coherent epitaxial Si0.5Ge0.5 film on Si(001), Ge atom (bonded to 2 Ge at 2.46 Å and 1 Si at 2.46 Å; 2.0 Å from the defect's centre; 6.5 Å into the Si0.5Ge0.5 from the interface) at a Ge vacancy (charge -1; spin moment 1 μB; 7.8 Å into the Si0.5Ge0.5 from the interface) in a stack by PBEsol ΔSCF on HSE06 geometries (remark: atoms' shifts narrowly missed their lab check; one small model of the interface; the mean of any spin-split line) → ΔEB(Ge 2p) relative to the same atom in the defect-free system -0.69 eV
GeO2 on Ge(001), Ge atom (bonded to 1 O at 1.80 Å and 2 Ge at 2.59 to 2.62 Å; 0.0 Å from the defect's centre; 0.3 Å into the Ge from the interface) at a Ge dangling bond (backed by two Ge and one O) (charge -1; 0.3 Å into the Ge from the interface) in a stack by HSE06 ΔSCF (remark: atoms' shifts narrowly missed their lab check; one small model of the interface) → ΔEB(Ge 2p) relative to the same atom in the defect-free system -1.04 eV